We ran hybrid DFT (HSE06) on rhenium substituting for gallium (Re_{Ga}) in cubic Ga3AlP4 (#215) (alloy with ordered site occupancies) and found that its shortest Re–P bond length, q = +2 is 2.30 Å, its magnitude of the Re displacement from its lattice site for defect charge +2 is 0.01 Å, its shortest Re–P bond length, q = +1 is 2.30 Å, its magnitude of the Re displacement from its lattice site for defect charge +1 is 0.01 Å, its shortest Re–P bond length, q = 0 is 2.30 Å and its magnitude of the Re displacement from its lattice site for defect charge 0 is 0.01 Å.